Simulation summary

| crystal | symmetry | system | theory | change in the relaxed work of separation per H atom (its segregation energy from the crystal to the new surface, negative if it embrittles) [eV] | relative change in the relaxed work of separation (from the pure crystal's) [%] |
|---|---|---|---|---|---|
| Ru | P63/mmc | cleavage through a sheet of interstitial H in the (0001) plane, 5.26 H per nm² or 1 per 3 primitive cells of the plane, neutral cell, cut between atomic planes 2.13 Å apart | r2SCAN+rVV10 on r2SCAN geometries | -1.04 | -13.5 |